orthorhombic VSi2 (Fddd), at the lattice parameters of TiSi2
functional: DFT-r2SCAN
remark: without LO-TO splitting
highest-frequency Γ mode without LO–TO splitting: 402 cm^-1

AlPS4 (I222)
functional: rev-vdW-DF2
relative energy vs. the I-4 polymorph: 12.95 meV/atom

rhombohedral CdHg3ZnS5 (R3m), under 2 GPa
functional: DFT-PBEsol
remark: without LO-TO splitting
highest-frequency Γ mode without LO–TO splitting: 331 cm^-1

monoclinic AgCuIn2Se2Te2 (C2)
functional: DFT-HSE06
ΔEf: -0.48 eV atom⁻¹